Computed values

Q: What does WC give for ordered SrHf0.5Zr0.5SO2 (space group I4/m)?
A: The theoretical smallest direct gap is 2.564 eV.

Q: What does r2SCAN+rVV10 give for a freestanding sheet of NbWS2Se2 (+1.5% biaxial strain in its plane)?
A: The work function is 5.9 eV.